Calculated properties

Q: What does GGA-PBEsol give for In substituting for Ge in Sc4Ge3 (I-43d) (1 in 12) (remark: doubtful: the average over energy may be far from the value at the Fermi level itself, and can even change the other way)?
A: The density of states N(E) averaged over approximately EF ± 0.4 eV is 0.497 states/eV per atom.

Task: estimate the vdW-DF3-opt1 result for a neutral vacant Ge site in ordered Ge0.2Si0.8 (I4_1/a) (silicon-rich, 40 atoms/cell) (remark: doubtful: it includes the strain energy of another functional's geometry).
Answer: energy of formation 3.73 eV

Task: estimate the r2SCAN meta-GGA result for a neutral Zn-on-Sb antisite (5-fold site) in Ti2ZnSb3 (P-4m2) (24-atom cell).
Answer: density of states N(E) averaged over approximately EF ± 0.4 eV 0.648 states/eV per atom

Q: What does GGA-PBEsol give for a (100)-oriented surface of PbS2 (Pnnm) (10.8 Å slab)?
A: The CBM depth below vacuum is 3.89 eV.

Q: What does EV93 give for a (100)-oriented surface of BaMgBiH (P4/nmm) (9.4 Å slab)?
A: The CBM depth below vacuum is 1.90 eV.

Task: estimate the r2SCAN+rVV10 result for a (10-10)-oriented surface of SrRuGe3 (P6_3/mmc) (10.6 Å slab).
Answer: surface energy γ 1.27 J/m²

Q: What does TM give for ZrSnS4 (Cm)?
A: The calculated electronic band gap is 0.42 eV.

Task: estimate the r2SCAN+rVV10 result for the neutral Ca self-interstitial in Ca3Pd2In3Ge (P31m) (27-atom simulation cell).
Answer: density of states N(E) averaged over approximately EF ± 0.4 eV 0.399 states/eV per atom

Task: estimate the HSE06 hybrid DFT result for lacroixite (NaAlPO4F).
Answer: calculated width of the largest electronic gap close to EF 7.688 eV and calculated energy gap between occupied and unoccupied states 7.688 eV

Task: estimate the GGA-PBEsol result for Al-site Ga in Sr2AlO3H (I4mm) (1 out of 9).
Answer: energy of substitution 2.87 eV

Task: estimate the HSE06 hybrid DFT result for Ga-site Cd (site 1 of 2) in AgAuGa2Se4 (I-4) (1 out of 10).
Answer: calculated width of the largest electronic gap close to EF 0.711 eV and calculated energy gap between occupied and unoccupied states 0.000 eV

Q: What does GGA-PBEsol give for Mg7Sb (P-6m2) (remark: doubtful)?
A: The density of states N(E) averaged over approximately EF ± 0.4 eV is 0.423 states/eV per atom.